Calculated properties

gaseous Sb(OH)2 (name: dihydroxoantimony) was studied in binary-encounter-Bethe (BEB) theory on Hartree-Fock orbitals with an ωB97M-V threshold (remark: this method missed its lab check), where its peak value of the total electron ionisation cross-section Q_ion equals 7.55 Å². The reaction AlCl3(g) → AlCl2* + Cl* (dissociative adsorption; the two halves go to the two atoms of one dimer) at whichever two nearby dimer atoms give the lowest path (bare Si and bare Si) on clean Si(001)-2×1 (2.36 nm² cell) was studied in r2SCAN+rVV10 (remark: not checked against measurements), where its reactant E_ad (negative for exothermic adsorption) equals -2.17 eV, its ΔE_rxn (separated reactants → product) equals -1.96 eV and its energy of reaction from the separated reactants to the product, minimized over the sites tried equals -2.30 eV. Within RPBE, diffusion of the pair of substitutional Ni and a vacancy on Si sites along the (114)[1-10] symmetric tilt grain boundary in C11b WSi2 (remark: not checked against measurements) is found to have a migration activation energy E_a,m parallel to [11̄0] of 1.74 eV, a migration activation energy E_a,m parallel to [221̄] of 3.99 eV and a migration barrier along the easiest direction, referenced to bulk of 1.26 eV. Within rev-vdW-DF2, the dissociation of adsorbed HCOOH into adsorbed CHOH and O on Ru(101̄5) with 1.8 preadsorbed ethylbenzene molecules per nm² (1.69 nm² cell, PhEt: ethylbenzene) (remark: this method missed its lab check on clean surfaces' barriers; any barrier to entering the layer is left out) is found to have a transition-state energy relative to the gas-phase reactant of -0.49 eV. An O atom (bonded to 3 In and 1 Zn; 2.63 Å from the defect) at an O vacancy holding two H (charge +2; as one H on metal and a hydroxyl; the missing O was bonded to 4 In; nearest metals In at 2.1 Å, In at 2.5 Å, In at 2.6 Å, In at 3.1 Å and In at 3.7 Å) in amorphous In-Ga-Zn-O (In:Ga:Zn = 3:1:1) was studied in LAK on r2SCAN geometries (remark: such values missed their lab check; a learned potential made the glass), where its nuclear quadrupole coupling constant C_Q of ¹⁷O equals 2.30 MHz. Hf on Al's site next to Ti on Al's site in wurtzite AlN (P63mc) (charge +1, spin 1/2, about Cs symmetry, nucleus: Ti with 4 N at 1.94 to 2.08 Å, part of the defect and with the most spin) was studied in HSE06 (remark: transition-metal guests' couplings missed their lab check; much of the isotropic part may be the PAW potential's error; the orbital term is left out, and may be large), where its isotropic part of the ⁴⁷Ti hyperfine tensor equals 36.8 MHz. Within PBEsol ΔSCF on HSE06 geometries, an N atom (bonded to 3 Si at 1.78 to 1.80 Å; 2.8 Å from the defect's centre; 1.0 Å into the 4H-SiC from the interface at the C face (000-1) of 4H-SiC) at interstitial H (charge -1; 0.5 Å into the amorphous SiO2 from the interface at the C face (000-1) of 4H-SiC) in a stack of nitrided SiO2 on the polar faces of 4H-SiC (remark: atoms' shifts narrowly missed their lab check; one small model of the interface; its carriers may lie in a trap of the stack's own; the H stays a proton, with its electrons on the stack's own atoms) is found to have a N 1s core-level shift (CLS) referenced to the same atom in the defect-free cell of -0.57 eV, an initial-state contribution to the N 1s core-level shift relative to the same atom without the defect of -0.59 eV and a final-state term of ΔE_B(N 1s) relative to the same atom in the defect-free model of 0.02 eV. Within r2SCAN on r2SCAN+rVV10 geometries, intact adsorbed SiH2(NHtBu)2 on adsorbate-free cubic-phase TaN(100) with structural distortion (coverage 0.65 per nm²) (remark: the thin slab distorts; the surface is metastable, as it has a lower form) is found to have a work function with the adsorbate present of 2.42 eV. An O atom (neighbours Ga at 1.89 Å (which has 4 O), Ga at 1.91 Å (4 O), Ga at 1.98 Å (4 O); 1.68 Å from the defect) at an O vacancy (charge +2; the missing O was bonded to 1 In and 2 Ga; nearest metals Ga at 1.6 Å, Ga at 2.1 Å, In at 2.3 Å, In at 3.3 Å and Zn at 3.6 Å) in amorphous InGaZnO₄ generated with a cooling rate of 270 K/ps (1 eV broadening, energy scale calibrated to ZnO's measured peak) was studied in r2SCAN with half a core hole (remark: not checked against measurements; a learned potential made the glass; includes a lasting rearrangement of the glass), where its O K-edge absorption cross section at the 1st of 2 peaks equals 1.40 Mb and its X-ray absorption cross-section σ at the 2nd of 2 O K-edge peaks equals 0.58 Mb. Within HSE06 ΔSCF on r2SCAN geometries, an In atom (neighbours O at 2.07, 2.17, 2.40, 2.42 and 2.55 Å; H at 1.73 Å; nearest metal Zn at 3.21 Å; 1.73 Å from the defect) at an O vacancy holding two H (charge 0; as two H on metals; the missing O was bonded to 2 In and 2 Zn; nearest metals Zn at 1.8 Å, In at 2.2 Å, In at 2.4 Å, Zn at 2.6 Å and Ga at 3.3 Å) in amorphous In-Ga-Zn-O (In:Ga:Zn = 1:1:2) (remark: not checked against measurements; a learned potential made the glass) is found to have an In 3d core-level binding energy shift relative to the In average in the defect-free film of 0.08 eV. Within harmonic transition-state theory on RPBE//rev-vdW-DF2, the reaction Ru(dmbd)(CO)3* → Ru(dmbd)(CO)2* + CO* on Al-terminated RuAl(100) precovered with 4.3 C2H5 per nm² (1.61 nm² cell, dmbd: 2,3-dimethylbutadiene) (remark: the saddle has no imaginary mode on a rigid slab; may be too fast, as any rise to the separated fragments isn't counted; the reactant is unbound in this method, so this means little) is found to have a lg(k_fwd/s⁻¹) at 200 °C of -23.0, a lg(k_fwd/s⁻¹) at 300 °C of -17.3 and a lg(k_fwd/s⁻¹) at 400 °C of -13.3. Within DD-RSH-CAM, a Ti dopant on a Zn site in ordered inverse spinel zinc orthostannate (P4₁22, tetragonal) (on the 4a site with 6 O neighbours at a mean 2.13 Å) (remark: a further charge may be stable; this method missed its lab check) is found to have a highest stable charge state of 2 e.